{"compound": "the reaction CH3CHNHCH3* → CH3CNHCH3* + H* on Ru(10-15)", "method": "rev-vdW-DF2", "carbon-hydrogen distance in the activated complex (bond being broken) [Å]": 1.57, "rigid-slab imaginary frequency at the first-order saddle point, given as a positive number [cm^-1]": 826, "q_Bader(ads) at the TS [e]": -0.09, "zero-point energy correction to the forward activation energy [eV]": -0.16}